First-principles data

Calculations on Nb₃Cu/ZrO₂ with DFT-r2SCAN (remark: a learned potential made the glass) yield a work function of the parted electrode of 3.872 eV and a unrelaxed work of separation of 2.938 J/m². With r²SCAN+rVV10 with HSE06 band edges, we obtain for P-6m2 TaN(11-20) on I-42d SiO2(101) (remark: this method failed a lab check: a barrier's change between two metals on one substrate) an electron barrier of 3.17 eV and a hole barrier of 4.66 eV.